DFT results

compound, symmetry, method, result, experiment
OsSeTe, Pmn21, r²SCAN+rVV10, heat of formation -0.19 eV/atom, -
tetragonal germanium phosphide, -, r²SCAN+D4, mass per unit volume 4.88 g/cm³; signed distance to the hull of all other phases (positive above) 76 meV atom⁻¹; electronic DOS g(EF) 0.19 per eV per atom, "density = 4.9 g/cm³ (tetragonal high-pressure phase (distorted NaCl), quenched, X-ray density)"